First-principles data

Formula & Space group & Case & Method & Result \\
\hline
RuFeSc$_{2}$ & P4/mmm & - & PBEsol+SOC & D(E) averaged from about 0.4 eV below to about 0.4 eV above E$_{F}$ 1.162 states/eV per atom; maximum atom-resolved spin moment 1.336 Bohr magnetons; maximum absolute local orbital moment 0.083 Bohr magnetons \\
AuAg$_{2}$Pt$_{3}$Ca$_{3}$Sr$_{3}$ & C2 & (100) plane strained biaxially by +2.4%, remaining dimensions unchanged & GGA-PBEsol & D(E) averaged from about 0.4 eV below to about 0.4 eV above E$_{F}$ 0.412 states/eV per atom; strain energy 10.58 meV atom⁻¹; average in-plane normal stress (+ tensile, − compressive) 2.598 GPa \\